amorphous phase of HfSiO₄, reaction Si-O + H2 → Si-H + H-O of one molecule with one Si-O bond, at one 1.62 Å bond picked as typical, with the attacked Si bonded to 4 O, and the leaving O to 2 Si at an angle of 133° to the bond
functional: transition-state theory on r2SCAN+rVV10
remark: not checked against measurements; a learned potential made the glass; no tunnelling or back reaction
log₁₀(k0/s⁻¹) at 25 °C, with the zero-point term absorbed into the prefactor k0: 10.6
log₁₀(k0/s⁻¹) at 400 °C, with the zero-point term absorbed into the prefactor k0: 10.6
log₁₀(k0/s⁻¹) at 900 °C, with the zero-point term absorbed into the prefactor k0: 10.4

MoO(CH₃)Cl* → Mo(CH₃)Cl* + O* on Mo(110)
functional: r2SCAN+rVV10//rev-vdW-DF2
remark: this method puts whole depositions too far uphill
reaction energy relative to isolated adsorbed species, without coadsorbate interactions: -0.73 eV

gaseous ReCl
functional: ωB97M-V//PBE0-D3(BJ)
remark: a ground state's spin is unsure
spin multiplicity 2S+1 of the electronic ground state: 5

the gas-phase ligand exchange SiHCl3 + BCl3 → SiCl4 + BHCl2
functional: PBE0-D3(BJ)//ωB97X-D3(BJ)
remark: not checked against measurements
ΔH of reaction at 298 K: -11.4 kJ mol⁻¹

CCC(a) → C2(a) + C(a), NiSi₂(111), Si termination
functional: harmonic transition-state theory on r2SCAN+rVV10//rev-vdW-DF2
remark: the same calculation in rev-vdW-DF2 missed its lab check on barriers; the surface itself rearranges
log10 of the forward rate constant in s⁻¹ at 200 °C: -5.8
log10 of the forward rate constant in s⁻¹ at 300 °C: -2.5
log10 of the forward rate constant in s⁻¹ at 400 °C: -0.2
log₁₀(k_−1/s⁻¹), reverse step, per site with θ = 1 for each reacting adsorbate, T = 300 °C: 7.5

amorphous Ru80N20, melt-quenched
functional: PBEsol
remark: a learned potential made the glass
shortest N–N distance: 2.42 Å
shortest N–Ru distance: 1.90 Å
shortest Ru–Ru distance: 2.38 Å

N_O in amorphous In-Ga-Zn-O (In:Ga:Zn = 3:1:1), at an O site originally bonded to Zn at 1.96 Å, Zn at 2.06 Å, In at 2.08 Å, Zn at 2.14 Å
functional: HSE06
remark: a learned potential made the glass; not checked against measurements, and a related check on crystals missed; a single hole may be bound too weakly; one site in one model
effective correlation energy U: 0.38 eV

Ir(111), with a quarter layer of O in fcc hollows (2×2), reaction Ru(EtCp)2 → C14H17Ru* + H* (dissociative adsorption), 1.02 nm² cell
functional: r2SCAN+rVV10
remark: this method missed its lab check on barriers; a higher saddle may lie on the way
activation barrier relative to the adsorbed state: 1.02 eV
transition-state energy relative to the separated reactants: -0.68 eV
reverse reaction barrier: 0.29 eV
overall kinetic barrier (largest cumulative energy climb between any state and a later one): 1.02 eV

Pca2_1 HfO₂ (001) slab in vacuum (6 cation layers), polar axis c, with 2 HCl taken up on each face per 26 Å² cell, faces named by its polarization as cut
functional: HSE06 on r2SCAN+rVV10 geometries
remark: not checked against measurements; the film left that phase as it relaxed, and what it became depends on the search; rough, as the bare film leaves this phase
adsorption energy per HCl relative to the bare film (negative if favorable): -1.166 eV

Cl atom adsorbed on pristine Si(100) in the p(2×2) buckled-dimer reconstruction, coverage 0.85 per nm²
functional: RPBE-D3//r2SCAN+rVV10
remark: the same calculation in r2SCAN+rVV10 missed its lab check
adsorbate binding energy Eb (more negative = stronger binding): -3.69 eV
Ead referenced to 0.5 Cl₂: -2.40 eV

amorphous SiO₂ with 4.1×10¹⁴ OH/cm², reaction PH2(tBu) → C4H10P* + H* (by P-H scission, with the H going to the surface's O, opening one of the surface's Si-O bonds; PH2(tBu) = (tert-butyl)phosphine), 1.45 nm² cell, gas at 10 Pa
functional: transition-state theory on optB88-vdW//r2SCAN+rVV10
remark: r2SCAN+rVV10 missed its lab check on sticking probabilities; a lower path may exist; one patch of a glass that a learned potential made; the slab has a lower form; with estimated vibrations
Arrhenius activation energy referenced to the adsorbed state at 250 °C: 2.51 eV
log10 k_fwd (k_fwd in s⁻¹, adsorbed reactant) at 250 °C: -13.0
log10 kr (reverse reaction, kr in s⁻¹) at 250 °C: 2.2
log10(forward TOF / s⁻¹) at 250 °C, without the back reaction: -16.5

amorphous In-Ga-Zn oxide (In:Ga:Zn = 1:2:1), Zn atom (bonded to 5 O; 3.29 Å from the defect) at an O vacancy holding two H (charge 0; as two H on metals; the missing O was bonded to 1 In, 2 Ga and 1 Zn; nearest metals Ga at 1.8 Å, Ga at 2.1 Å, In at 2.1 Å, Zn at 2.6 Å and Zn at 3.6 Å)
functional: r²SCAN
remark: not checked against measurements; a learned potential made the glass; with the core hole its sign may differ
initial-state Zn 1s core-level binding energy shift relative to the Zn average in the defect-free film: -0.29 eV
initial-state contribution to the Zn 1s binding energy shift, referenced to the same atom with no defect present: -0.15 eV

an adlayer of atomic Cu on Cu(111), 0.9 nm² cell
functional: rev-vdW-DF2
remark: not checked against measurements
average formation energy per adsorbate at a coverage of 1.1 nm⁻², relative to bulk Cu: 0.81 eV
average formation energy per adsorbate at a coverage of 17.7 nm⁻², relative to bulk Cu: -0.01 eV
average formation energy per adsorbate at a coverage of 21.1 nm⁻², relative to bulk Cu: 0.18 eV

PO* + * → O* + P* on Ni/Si-terminated NiSi(111), with * a surface site
functional: rev-vdW-DF2
remark: not checked against measurements
reaction energy relative to isolated adsorbed species, without coadsorbate interactions: -0.76 eV

PH3 adsorbed on bare In0.5Ga0.5As(110), coverage 0.69 per nm², intact
functional: RPBE-D3//r2SCAN+rVV10
remark: the same calculation in r2SCAN+rVV10 missed its lab check; the alloy is an ordered stand-in
adsorbate binding energy Eb (more negative = stronger binding): -0.60 eV

N on O's site in amorphous In-Ga-Zn oxide (In:Ga:Zn = 2:1:1), charge -1, as a nitride ion, with N bonded to Ga at 1.85 Å, In at 2.04 Å, In at 2.08 Å
functional: r²SCAN
remark: a learned potential made the glass
harmonic frequency of the defect's highest localized mode with the host clamped: 731 cm-1
atoms-in-molecules (AIM) charge on that nitrogen atom: -1.50 e

O_i in an Pt(111)/a-Al₂O₃/Pt(111) stack, 1.5 Å from the electrode's outer plane at interface 2, 9.9×10¹³ per cm²
functional: LAK
remark: one site in one model; includes a wider rearrangement of the stack; run without spin; only its sign was checked against measurements
electron injection barrier shift (positive = EWF increase): 0.04 eV

dissociative electron attachment to gas-phase RuOBr yielding Br⁻ and RuO
functional: PBE0-D3(BJ)//ωB97X-D3(BJ)
remark: not checked against measurements; a ground state's spin is unsure
Eth (thermochemical, 0 K): -0.16 eV

Hf₀.₅Zr₀.₅O₂ (Pca2₁) doped with Ge at 6.25% of the cation sublattice, (111) film at 0% biaxial strain, one quasi-random Hf15Zr15Ge2O64 cell, lowest unconstrained path found for polarization reversal in 32 formula units
functional: HSE06 on r2SCAN+rVV10 geometries
remark: not checked against measurements; the saddle is unconfirmed
polarization switching barrier: 13.2 meV per formula unit

bare C54-TiSi2(001), Ru atom (bonded to 4 O, and to Si of the surface) of intact adsorbed RuO4, coverage 0.64 per nm²
functional: PBEsol ΔSCF on r2SCAN+rVV10 geometries
remark: not checked against measurements; the thin slab distorts; the surface is metastable, as it has a lower form; partly dissociated, with a bond stretched by over 18%; at best metastable, as a reacted form is lower; a bond of the surface opens; less sure for a transition metal in a compound
work-function-corrected Ru 3d5/2 binding energy shift vs. Ru with 4 bonded O neighbours in RuO₄ vapour (Φ of the adsorbate-free surface added): -11.21 eV

V_O defect in the interface region of a-HfO₂ on a-Al₂O₃, 1.9 Å into the amorphous Al2O3 from interface 1, total charge 0, reaction: the O vacancy + H2 → 2 H on its cations
functional: r2SCAN+rVV10 + transition-state theory with a kT/h prefactor
remark: one path at one site in one model; not checked against measurements
log10 of the ZPE-corrected forward rate constant in s⁻¹ at 125 °C: 3.8
log10 of the ZPE-corrected forward rate constant in s⁻¹ at 400 °C: 7.8
log10 k_−1 (k_−1 in s⁻¹, reverse step, ZPE-corrected) at 125 °C: -11.5
log10 k_−1 (k_−1 in s⁻¹, reverse step, ZPE-corrected) at 400 °C: -1.3

SiF₂I₂(ads) on hex. MoSi₂(101̄1) (Si-term.)
functional: optB88-vdW//rev-vdW-DF2
remark: the same calculation in rev-vdW-DF2 missed its lab check on binding energies
ΔG_ads (harmonic approximation, 200 °C, 10 Pa): 0.66 eV
ΔG_ads (harmonic approximation, 300 °C, 10 Pa): 0.92 eV
ΔG_ads (harmonic approximation, 400 °C, 10 Pa): 1.17 eV

BP (space group F-43m), Si on P's site at the coherent twin boundary on (111), a rotation twin, charge -1, relative to its site in the bulk on the polar fault's lower-energy side
functional: PBEsol on rescaled r2SCAN geometries (VASP)
remark: not checked against measurements; uncertain by about 0.005 eV from the potential step across the fault
site energy ΔE in a hexagonal (h) stacking environment, 1.0 Å from the centre of the planar defect towards the cation-terminated face: -0.057 eV
relative energy of the site in a cubic-stacked layer 1.6 Å from the fault centre towards the anion-terminated face: 0.015 eV

dissociation of adsorbed HCl into Cl* and H* on Rh(111) at a Cl precoverage of 7.0 nm⁻², 1.01 nm² cell
functional: optB88-vdW//rev-vdW-DF2
remark: the same calculation in rev-vdW-DF2 missed its lab check on clean surfaces' barriers; any barrier to entering the layer is left out
Ea,app (from the gas-phase reactant): 0.16 eV

gaseous TaF4(OMe2), name: (dimethyl ether)tetrafluorotantalum
functional: ωB97M-V//ωB97X-D3(BJ)
remark: not checked against measurements
AEA (anion consists of loosely bound fragments): 1.36 eV

gas-phase dissociative electron attachment e⁻ + Mo(NtBu)F → MoF + NtBu⁻
functional: PBE0-D3(BJ)//ωB97X-D3(BJ)
remark: not checked against measurements
Eth (thermochemical, 0 K): 4.47 eV

t-phase (P42/nmc) Hf₀.₅Zr₀.₅O₂ with Ge dopants on 6.25% of cation sites and non-charge-compensating vacancies on 1.56% of O sites, stress-free, one quasi-random Hf15Zr15Ge2O63 cell
functional: r²SCAN
remark: not checked against measurements; the tetragonal cell is distorted, and is tetragonal only on average
shortest pseudocubic lattice parameter: 5.075 Å
intermediate pseudo-cubic cell parameter: 5.080 Å
long-axis lattice parameter of the pseudocubic cell: 5.218 Å

gaseous Hf(NCO)3, name: tris(isocyanato)hafnium
functional: ωB97M-V without VV10//ωB97X-D3(BJ)
magnitude of the dipole moment: 0.01 D

an extra Ni atom in organosilicate glass (SiCOH) with two methyl groups to three Si, charge -1, Fermi level at mid-gap, mean over cells' lowest sites
functional: DD-PBE0 on r2SCAN geometries
remark: not checked against measurements; the glass is a bond-switching model
solution energy relative to a free nickel atom: 2.18 eV

an extra Be atom in amorphous SiO2, charge +1, Fermi level at mid-gap, mean over cells' lowest sites
functional: r²SCAN
remark: not checked against measurements; a learned potential made the glass; charge or spin leaves the guest in some cells
dissolution energy relative to bulk Be: 1.28 eV
solution energy relative to a free beryllium atom: -2.52 eV

4H-SiC (space group P63mc), B on C's site, on the quasi-cubic site of C, net spin 2 μB at charge +1 and 1 μB at charge 0
functional: HSE06
remark: such energies were too low in their lab check
vertical transition energy for radiative electron capture, initial charge state +1: 2.68 eV
vertical absorption energy for exciting a valence band electron to the defect at charge +1: 0.46 eV

amorphous InGaZnO4 of low density (5.53 g/cm³), O atom (bonded to 4 In; 3.28 Å from the defect) at an O vacancy holding one H (charge +1; as H on metal; the missing O was bonded to 2 In, 1 Ga and 1 Zn; nearest metals Ga at 1.7 Å, Zn at 2.0 Å, In at 2.6 Å, In at 2.9 Å and Ga at 3.2 Å)
functional: LAK on r2SCAN geometries
remark: such values missed their lab check; a learned potential made the glass
¹⁷O C_Q: 2.51 MHz